Computed values

| formula | space group | case | theory | remark | result |
|---|---|---|---|---|---|
| intermetallic Ni3Fe | P63/mmc, No. 194 | (0001) surface plane, d_slab = 4.0 Å | optB86b-vdW+SOC | doubtful: it includes the strain energy of another functional's geometry | surface energy σ 2.34 J/m2 |
| intermetallic Ti3Ru | P4/mmm, No. 123 | Mg_Ti (14-fold site), on 1 of 24 sublattice sites | PBEsol | - | substitution energy E_sub 0.75 eV |
| ScCu2Si (scandium copper silicide) | Cmcm, No. 63 | neutral v_Cu, 32-atom supercell, referenced to the pure elements | PBEsol | - | formation energy 1.38 eV |
| SrCaZn2As3 (strontium calcium zinc arsenide) | P-1, No. 2 | neutral Zn_As (7-fold site), 28-atom supercell, referenced to the pure elements | HSE06 | doubtful: it includes the strain energy of another functional's geometry | formation energy 2.98 eV |